When an isolated pair of neutral He and Rh atoms (lowest electronic state found) is calculated with scalar-relativistic r²SCAN, the HOMO energy at 0.07 Å is -4.61 eV, the HOMO energy at 0.1 Å is -4.65 eV, the HOMO energy at 0.125 Å is -4.71 eV, the HOMO energy at 0.15 Å is -4.76 eV, the HOMO energy at 0.2 Å is -4.81 eV and the HOMO energy at 0.25 Å is -4.85 eV.
When a pair of neutral Sc and Y atoms in vacuum (lowest-energy electronic state found) is calculated with scalar-relativistic r²SCAN, the HOMO energy at 0.25 Å is -3.49 eV, the HOMO energy at 0.3 Å is -4.27 eV, the HOMO energy at 0.35 Å is -3.80 eV, the HOMO energy at 0.4 Å is -3.49 eV, the HOMO energy at 0.45 Å is -3.54 eV and the HOMO energy at 0.5 Å is -3.74 eV.
When a pair of neutral Li and Ti atoms in vacuum (lowest-energy electronic state found) is calculated with scalar-relativistic r²SCAN, the HOMO energy at 0.07 Å is -3.44 eV, the HOMO energy at 0.1 Å is -3.75 eV, the HOMO energy at 0.125 Å is -3.19 eV, the HOMO energy at 0.15 Å is -3.73 eV, the HOMO energy at 0.2 Å is -3.96 eV and the HOMO energy at 0.25 Å is -3.89 eV.
We ran scalar-relativistic r²SCAN on an isolated pair of neutral V and Y atoms (lowest electronic state found) and found that its HOMO energy at 0.6 Å is -5.05 eV, its HOMO energy at 0.7 Å is -4.51 eV, its HOMO energy at 0.8 Å is -5.56 eV, its HOMO energy at 0.9 Å is -5.45 eV, its HOMO energy at 1 Å is -4.31 eV and its HOMO energy at 1.1 Å is -3.82 eV.
We ran scalar-relativistic r²SCAN on an isolated pair of neutral Mg and Ti atoms (lowest electronic state found) and found that its HOMO energy at 0.45 Å is -5.45 eV, its HOMO energy at 0.5 Å is -5.25 eV, its HOMO energy at 0.6 Å is -4.91 eV, its HOMO energy at 0.7 Å is -4.54 eV, its HOMO energy at 0.8 Å is -3.54 eV and its HOMO energy at 0.9 Å is -3.67 eV.
We ran scalar-relativistic r²SCAN on a pair of neutral N and Lu atoms in vacuum (lowest-energy electronic state found) and found that its HOMO energy at 0.2 Å is -5.38 eV, its HOMO energy at 0.25 Å is -5.54 eV, its HOMO energy at 0.3 Å is -5.60 eV, its HOMO energy at 0.35 Å is -4.43 eV, its HOMO energy at 0.4 Å is -3.36 eV and its HOMO energy at 0.45 Å is -2.67 eV.
We ran scalar-relativistic r²SCAN on an isolated pair of neutral Zr and Te atoms (lowest electronic state found) and found that its HOMO energy at 1.4 Å is -3.46 eV, its HOMO energy at 1.5 Å is -3.63 eV, its HOMO energy at 1.6 Å is -3.37 eV, its HOMO energy at 1.8 Å is -3.97 eV, its HOMO energy at 2 Å is -3.88 eV and its HOMO energy at 2.2 Å is -4.06 eV.
When a pair of neutral Ti and Cd atoms in vacuum (lowest-energy electronic state found) is calculated with scalar-relativistic r²SCAN, the HOMO energy at 0.3 Å is -3.72 eV, the HOMO energy at 0.35 Å is -3.38 eV, the HOMO energy at 0.4 Å is -3.80 eV, the HOMO energy at 0.45 Å is -3.65 eV, the HOMO energy at 0.5 Å is -3.47 eV and the HOMO energy at 0.6 Å is -4.03 eV.